crystal; symmetry; system; experiment; method; remark; result
NaScTiPbO6; R3; -; -; DFT-HSE06; doubtful: it includes the strain energy of another functional's geometry; ΔE_mix vs. R3 NaScPb2O6 and R3 NaScTi2O6 3.499 meV per atom
Sc2O2Se; P-3m1, no. 164; -; -; SevenNet-l3i5 (machine-learned potential); -; atomic volume 14.8 Å³/atom
La3YAs4; Cmmm, no. 65; same cell size and shape as La3YSb4; -; DFT-HSE06; -; computed minimum direct band gap 0.310 eV
Ba2Au; Cmce, no. 64; -; -; AM05; doubtful: it relaxed to a cell whose proportions differ from the given one's by over 8%; lowest zone-center optical phonon frequency (negative if imaginary) 18.91 cm-1
ordered In0.75Al0.25As0.5Sb0.5; P3m1, no. 156; -; -; DFT-HSE06; -; atomic volume 30.2 Å³/atom
ordered Ge0.125Si0.875C; P-4m2, no. 115; -; -; PET-OMAD-S+D3(BJ) (machine-learned potential); -; atomic volume 10.3 Å³/atom
K2AuBr2Cl2; Cmmm, no. 65; -; -; DFT-r2SCAN; -; lowest zone-center optical phonon frequency (negative if imaginary) 47.20 cm-1
Sc2Cd2C; R-3m, no. 166; -; -; DFT-PBEsol; -; computed bandgap energy 0.00 eV
Cd2ZnSeTe2; Cmc2_1, no. 36; -; -; HISS; -; computed bandgap energy 2.09 eV
InAlBAs3; Cm, no. 8; -; -; RPA@r2SCAN; -; heat of formation -0.22 eV/atom
rock-salt sodium bromide; Fm-3m, no. 225; shear strain of +2.25% between the [110] and [001] directions; unstrained NaBr (NaCl structure, Fm-3m): band gap 7.5 eV (approximate value); DFT-HSE06; -; "computed minimum direct band gap 5.293 eV; total energy per atom referenced to zero strain 0.436 meV per atom; stress in shear 0.231 GPa"
CsRbGeF4Br2; I-4m2; -; -; r2SCAN+SOC; -; heat of formation -2.44 eV/atom